First-principles data

With r²SCAN+rVV10, we obtain for the P21/c monoclinic phase of ZrO2 with Ca dopants on 3.12% of cation sites and W co-dopants on 3.12% (unstressed, disorder represented by a single Zr30CaWO64 quasirandom cell) (remark: not checked against measurements) a shortest edge of the pseudocubic cell of 5.129 Å, a middle edge of the pseudocubic cell of 5.234 Å and a longest edge of the pseudocubic cell of 5.281 Å. Calculations on gaseous La(allyl)3⁺ (doublet, cation of: tris(allyl)lanthanum) with ωB97X-D3(BJ) yield a Hirshfeld charge on the La atom of 0.77 e, a least positive Hirshfeld charge on one allyl ligand of -0.08 e, a most positive Hirshfeld charge on one allyl ligand of 0.38 e, a Hirshfeld spin population on the La atom of 0.09, a lowest Hirshfeld spin population on one allyl ligand of 0.00 and a highest Hirshfeld spin population on one allyl ligand of 0.9. With r²SCAN on HSE06 geometries, we obtain for a defect pair of a boron-for-silicon substitution and a silicon-on-nitrogen antisite in beta-silicon nitride (charge +1, spin 1/2, on the N site with 3 Si at a mean 1.73 Å, about C1 symmetry, nucleus: N with 1 B at 1.55 Å and 2 Si at 1.74 to 1.75 Å, 2.54 Å from the atom with the most spin) (remark: in a test radical the isotropic part was over 25% off the all-electron value) an isotropic ¹⁴N hyperfine coupling a of 25.6 MHz and an axial ¹⁴N hyperfine coupling b (A∥ = a + 2b) of 6.42 MHz. With rev-vdW-DF2//r²SCAN+rVV10, we obtain for the reaction Y(hfac)2* + F* → YF(hfac)2(g) at the added Y atom (originally bonded to 6 F) on YF3(010) with one added YF3 unit (1.66 nm^2 surface supercell) (remark: not checked against measurements) a desorption energy of the etch product of 2.17 eV. Calculations on Al(CH3)F2 adsorbed on Rh(100) with detailed balance with unit sticking on rev-vdW-DF2 (remark: this method missed its lab check on binding energies; some starts fell apart, so it may be short-lived) yield a log10 of the desorption rate constant in s⁻¹ (200 °C) of 4.0, a log10 of the desorption rate constant in s⁻¹ (300 °C) of 6.1 and a log10 of the desorption rate constant in s⁻¹ (400 °C) of 7.5. With r²SCAN ΔSCF on r²SCAN+rVV10 geometries, we obtain for an N atom (in C6H18HfN3; bonded to 2 C and Hf) of the adsorbed product of the step Hf(NMe2)4 → Hf(NMe2)3* + NMe2* on clean Ta(110) (coverage 0.81 × 10¹⁴ cm⁻²) (remark: not checked against measurements; the product may have lower forms; the hole is probably overscreened in this small cell; a charge-transfer final state, so the main line may lie higher) a core-level N 1s binding-energy shift (relative to N bonded to 2 C and Hf in gaseous Hf(NMe2)4, after adding the adsorbate-free surface's work function) of 0.15 eV and a final-state (screening) part of the N 1s shift (relative to N bonded to 2 C and Hf in gaseous Hf(NMe2)4, after adding the adsorbate-free surface's work function) of -1.72 eV. Calculations on Al-substituted Pbca HfO2 (antipolar orthorhombic), Al/(all cations) = 12.5%, compensating O vacancy site fraction = 3.12% (ε_xx = ε_yy = 0% referred to the polar phase's (001) plane, this phase's own lowest-energy orientation, one SQS realization, Hf28Al4O62) with r2SCAN (remark: not checked against measurements; a more distorted form of the stress-free polar phase is lower) yield an energy relative to the polar Pca21 film of 19.6 meV per formula unit. Calculations on the reaction SiH4* → SiH3* + H* on Si-terminated tetragonal MoSi2(112) precovered with 1.8 C6H6 per nm² (1.65 nm² cell) with harmonic transition-state theory on r²SCAN+rVV10//rev-vdW-DF2 (remark: the same calculation in rev-vdW-DF2 missed its lab check on clean surfaces' barriers; an adsorbed state may be short-lived) yield a log10 of the backward rate constant in s⁻¹ (300 °C, per site at unit coverages) of 2.7.